First-principles data

r²SCAN+D3(BJ) run on AlAsSiS (P3m1), under biaxial strain of +1% in the (0001) plane finished: onset of strong absorption (10 per μm) = 2.800 eV, reflectance at 589 nm = 27.17 %, refractive index at 589 nm = 3.177, extinction coefficient at 589 nm = 0.006, refractive index at 193 nm = 2.561, extinction coefficient at 193 nm = 2.128